r²SCAN run on CaCu₄As₂ (calcium copper arsenide) in P4₂/mnm, lattice fixed to that of CaCu₄P₂ finished: electronic density of states near the Fermi level (within about 0.4 eV) = 0.194 states/eV per atom
PBEsol run on La2RhIn8 in P4/mmm, +2.25% shear strain between [001] and [110] finished: electronic density of states near the Fermi level (within about 0.4 eV) = 0.416 states/eV per atom, energy difference ΔE with respect to the unstrained lattice = 1.496 meV atom⁻¹, shear stress component = 0.876 GPa
SG4 run on intermetallic TiAu₄Zn₃ in P4/mmm finished: electronic density of states near the Fermi level (within about 0.4 eV) = 0.472 states/eV per atom
PBEsol run on Sn2Si5C6Ge in R3m finished: electronic density of states near the Fermi level (within about 0.4 eV) = 0.107 states/eV per atom